{"compound": "Zn(OH)2", "space_group": "Cmc2_1, #36", "method": "r2SCAN", "magnetic moment per atom [μ_B/atom]": 0.00}